[DFT (r2SCAN)] Mg2Rh (space group Cmcm), (010) surface, 13.6 Å film: work function Φ = 3.69 eV
[DFT (r2SCAN)] ScV2B6(10-10) slab (space group P6/mmm), 18.1 Å thin film: work function Φ = 5.48 eV